Crystal & Space group & Functional & Result \\
\hline
AlBaPt2Zn & I-4m2 & r2SCAN meta-GGA & ρλ figure of merit along the worst transport axis 18.4 ×10⁻¹⁶ Ω m² \\
Co3Fe2 & C2/m & r2SCAN meta-GGA & ρλ figure of merit along the worst transport axis 7.98 ×10⁻¹⁶ Ω m²; spin polarization of the current 62 % \\
Al2MnPt3 & Imma & r2SCAN meta-GGA & ρλ figure of merit along the worst transport axis 27.5 ×10⁻¹⁶ Ω m² \\
GeLa3Pt8 & R3m & r2SCAN meta-GGA & ρλ figure of merit along the worst transport axis 24.4 ×10⁻¹⁶ Ω m² \\
In3Pd12Y & P4/mmm & r2SCAN meta-GGA & ρλ figure of merit along the worst transport axis 20.7 ×10⁻¹⁶ Ω m² \\
LaPdSn2 & P21/m & r2SCAN meta-GGA & ρλ figure of merit along the worst transport axis 33.7 ×10⁻¹⁶ Ω m² \\
Ta2VW3 & P4/mmm & r2SCAN meta-GGA & ρλ figure of merit along the worst transport axis 8.92 ×10⁻¹⁶ Ω m² \\
Ti5Ru6Zn & Immm & r2SCAN meta-GGA & ρλ figure of merit along the worst transport axis 17.9 ×10⁻¹⁶ Ω m² \\
Ca6MgAl2 & Immm & r2SCAN meta-GGA & ρλ figure of merit along the worst transport axis 34.3 ×10⁻¹⁶ Ω m²; spin polarization of the current 29 % \\
BiGe2Sc6Se3 & C2/m & r2SCAN meta-GGA & ρλ figure of merit along the worst transport axis 42.4 ×10⁻¹⁶ Ω m² \\
La3Ni4Ga7 & C2/m & r2SCAN meta-GGA & ρλ figure of merit along the worst transport axis 33.7 ×10⁻¹⁶ Ω m² \\
Al2As4Cu4Ga2MgO20 & P1 & r2SCAN+U & ρλ figure of merit along the worst transport axis 659 ×10⁻¹⁶ Ω m²; spin polarization of the current -100 % \\
NiTe2Ti & Pmna & r2SCAN+rVV10 & ρλ figure of merit along the worst transport axis 180 ×10⁻¹⁶ Ω m² \\
Ni2Sb2Tb & P4/nmm & r2SCAN meta-GGA & ρλ figure of merit along the worst transport axis 27.8 ×10⁻¹⁶ Ω m² \\
Ca2Pd2Au & C2/c & r2SCAN meta-GGA & ρλ figure of merit along the worst transport axis 26.8 ×10⁻¹⁶ Ω m² \\
AlAu3Ba3 & C2/m & r2SCAN meta-GGA & ρλ figure of merit along the worst transport axis 50.3 ×10⁻¹⁶ Ω m² \\